According to r²SCAN+SOC, the neutral Vac_Se defect (site 2 of 2) in BiSc5Se4 [Immm, orthorhombic] (pure-element reservoirs, 30-atom supercell) (remark: doubtful: it includes the strain energy of another functional's geometry) has a defect formation enthalpy ΔHf of 4.28 eV.

According to optB88-vdW, the neutral Vac_Hf defect in HfTe6TiZr [P3m1, trigonal] (pure-element reservoirs, 36-atom supercell) (remark: doubtful: it includes the strain energy of another functional's geometry) has a defect formation enthalpy ΔHf of 4.08 eV.

At the HSE06+D3(BJ) level, the neutral W_Ta defect (site 1 of 2) in MoS8Ta2W [P3m1, trigonal] (pure-element reservoirs, 48-atom supercell) (remark: doubtful: it includes the strain energy of another functional's geometry) shows a defect formation enthalpy ΔHf of 0.83 eV.

At the AM05 level, a neutral Bi vacancy in Sr2HgPBi [P21/m] (30-atom cell, from the pure elements) (remark: doubtful: it includes the strain energy of another functional's geometry) shows a defect formation enthalpy ΔHf of 2.14 eV.

According to r2SCAN, the neutral Cu_i defect in AlAs4BGa2 [Cm, monoclinic] (pure-element reservoirs, 48-atom supercell) has a defect formation enthalpy ΔHf of 1.93 eV.

According to vdW-DF-cx, the neutral In_Ga defect (site 2 of 7) in As8Ga7In [Pm, monoclinic] (pure-element reservoirs, 32-atom supercell) (remark: doubtful: it includes the strain energy of another functional's geometry) has a defect formation enthalpy ΔHf of 0.48 eV.

At the LAK level, the neutral Vac_Hf defect (next to 8 Fe) in Fe2Hf3Ni [P4/mmm, tetragonal] (pure-element reservoirs, 24-atom supercell) (remark: doubtful: it includes the strain energy of another functional's geometry) shows a defect formation enthalpy ΔHf of 3.61 eV.

According to SevenNet-l3i5 (machine-learned potential), the neutral Vac_Te defect (site 3 of 3) in CsRbTe3 [Cc, monoclinic] (pure-element reservoirs, 30-atom supercell) has a defect formation enthalpy ΔHf of 0.04 eV.

At the PBEsol level, the neutral O_i defect in Ge9Sn [Imm2, orthorhombic] (supercell of 30 atoms, under germanium-rich conditions) (remark: doubtful: it relaxed to a cell whose proportions differ from the given one's by over 8%) shows a defect formation enthalpy ΔHf of -1.46 eV.

According to SevenNet-0 (machine-learned potential), the neutral Ni_Co defect (next to 6 Co, 1 Mo, 2 Ni and 3 Ti) in Co6MoNi3Ti2 [R3m, rhombohedral] (pure-element reservoirs, 36-atom supercell) has a defect formation enthalpy ΔHf of -0.18 eV.

At the SevenNet-0 (machine-learned potential) level, the neutral Cu_Lu defect in Cu2LuO4 [I41/a, tetragonal] (pure-element reservoirs, 28-atom supercell) shows a defect formation enthalpy ΔHf of 9.02 eV.

According to r2SCAN, a neutral La vacancy (site 1 of 3) in La7Bi2SbN2 [I4/mmm] (24-atom cell, from the pure elements) has a defect formation enthalpy ΔHf of 0.33 eV.

According to SevenNet-l3i5 (machine-learned potential), the neutral Sr_i defect in LaPSeSr [R3m, rhombohedral] (pure-element reservoirs, 28-atom supercell) has a defect formation enthalpy ΔHf of 2.38 eV.

At the HSE06 level, a neutral Au vacancy in Y2Ir3AuSi4 [C222] (40-atom cell, from the pure elements) (remark: doubtful: it includes the strain energy of another functional's geometry) shows a defect formation enthalpy ΔHf of 0.54 eV.

At the optPBE-vdW level, a neutral Cu-on-Ag antisite (site 4 of 4) in Ag8Cu [P-3m1] (36-atom cell, Ag-rich) (remark: doubtful: it includes the strain energy of another functional's geometry) shows a defect formation enthalpy ΔHf of -0.18 eV.

According to r2SCAN, a neutral Mg vacancy in Mg3Y3IrCuZn [P3] (27-atom cell, from the pure elements) has a defect formation enthalpy ΔHf of 1.58 eV.

According to PBEsol, the neutral Al_Ni defect (site 2 of 3) in Al3CoNi3Pt [Pm, monoclinic] (pure-element reservoirs, 24-atom supercell) has a defect formation enthalpy ΔHf of 0.24 eV.

According to r²SCAN+rVV10, a neutral S vacancy (site 2 of 4) in MnS2 [Pm] (24-atom cell, Mn-rich) (remark: doubtful: it includes the strain energy of another functional's geometry) has a defect formation enthalpy ΔHf of 0.19 eV.

According to r2SCAN, the neutral Mn_Mg defect (next to 10 Mg and 2 Mn) in BiMg14Mn [P-6m2, hexagonal] (pure-element reservoirs, 32-atom supercell) has a defect formation enthalpy ΔHf of 0.27 eV.

According to r2SCAN, a neutral Sc-on-Ga antisite in Sc4Ru2GaSn [R-3m] (32-atom cell, from the pure elements) has a defect formation enthalpy ΔHf of 1.94 eV.

According to PET-OMAD-S (machine-learned potential), the neutral Vac_Ta defect in Mo2NbTaW4 [P-4m2, tetragonal] (pure-element reservoirs, 32-atom supercell) has a defect formation enthalpy ΔHf of 4.12 eV.

According to PBEsol, the neutral Vac_Sc defect in Ga5PdSc3 [P31m, trigonal] (pure-element reservoirs, 27-atom supercell) has a defect formation enthalpy ΔHf of 3.33 eV.

At the HSE06 level, the neutral Ba_i defect in BaSi2 (barium disilicide) [P6/mmm, hexagonal] (supercell of 36 atoms, under barium-rich conditions) (remark: doubtful: it includes the strain energy of another functional's geometry) shows a defect formation enthalpy ΔHf of 3.02 eV.

At the HSE06 level, the neutral Vac_Ca defect (site 2 of 4) in Ca6PtRh [Amm2, orthorhombic] (pure-element reservoirs, 24-atom supercell) (remark: doubtful: it includes the strain energy of another functional's geometry) shows a defect formation enthalpy ΔHf of 1.70 eV.